First-principles data

amorphous InGaZnO₄ quenched at 3 K/ps, O atom (bonded to 2 In and 1 Zn at 1.87 to 2.04 Å), defect-free, melt-quenched sample 5; HSE06 on r2SCAN geometries (remark: such values missed their lab check; a learned potential made the glass); quadrupole coupling C_Q of ¹⁷O: 4.76 MHz